{"compound": "TiVPt₆", "space_group": "P4/mmm, #123", "method": "mBEEF", "electronic DOS in a window of about ±0.4 eV centered on the Fermi energy [states/eV per atom]": 0.621, "spin polarization ratio near the Fermi energy [%]": 44.31, "largest on-site spin moment [Bohr magnetons]": 1.842}